{"compound": "rock-salt ZrC", "space_group": "Fm-3m", "system": "-1% uniaxial strain along [111]", "method": "DFT-PBEsol", "lowest zone-center optical phonon frequency (negative if imaginary) [1/cm]": 439.4}